YbCN$_{2}$ (Pnma)
functional: r²SCAN
net spin moment: 0.00 μB per atom

Fe5Ni4 (I4/mmm)
functional: r²SCAN
net spin moment: 1.89 μB per atom

BaGaN (Cm)
functional: r²SCAN
net spin moment: 0.00 μB per atom

Na$_{2}$ScPuO$_{6}$ (R$\bar{3}$)
functional: r²SCAN
net spin moment: 0.00 μB per atom